Q: What does r²SCAN give for a random alloy of ZnS<sub>0.923</sub>O<sub>0.077</sub> [No. 216]?
A: The heat of formation is -1.01 eV per atom.